An O atom (bonded to 2 Ga and 1 Zn at 1.89 to 2.03 Å) in InGaZnO4 (amorphous, quench rate = 270 K/ps) (melt-quench model no. 7, without defects) was studied in LAK on r2SCAN geometries (remark: such values missed their lab check; a learned potential made the glass; the sign means little, as η is near 1), where its quadrupole coupling C_Q of ¹⁷O equals 4.76 MHz.
Within HSE06 on r2SCAN geometries, an O atom (bonded to 2 In and 1 Ga; to 3 In and 1 Ga without the defect; 2.18 Å from the defect) at an O vacancy holding one H (charge +1; as H on metal; the missing O was bonded to 2 In, 1 Ga and 1 Zn; nearest metals In at 2.1 Å, Ga at 2.1 Å, In at 2.2 Å, Zn at 2.4 Å and Zn at 3.4 Å) in amorphous InGaZnO_x (In/Ga/Zn molar ratio 4/1/1) (remark: such values missed their lab check; a learned potential made the glass) is found to have a quadrupole coupling C_Q of ¹⁷O of 4.80 MHz.
Within LAK on r2SCAN geometries, an O atom (bonded to 3 Ga; 3.87 Å from the defect) at interstitial H (charge +1; as a hydroxyl; nearest metals Ga at 2.5 Å, Ga at 2.6 Å, Ga at 2.6 Å, Ga at 3.2 Å and Ga at 3.3 Å) in amorphous Ga2O3 (remark: such values missed their lab check; a learned potential made the glass) is found to have a quadrupole coupling C_Q of ¹⁷O of 4.14 MHz.
An O atom (bonded to 3 In and 1 Zn; 3.53 Å from the defect) at an O vacancy (charge 0; the missing O was bonded to 3 In; nearest metals In at 1.8 Å, In at 1.8 Å, In at 2.1 Å, Ga at 3.6 Å and Zn at 3.7 Å) in amorphous InGaZnO_x (In/Ga/Zn molar ratio 3/1/2) was studied in HSE06 on r2SCAN geometries (remark: such values missed their lab check; a learned potential made the glass), where its quadrupole coupling C_Q of ¹⁷O equals -1.68 MHz.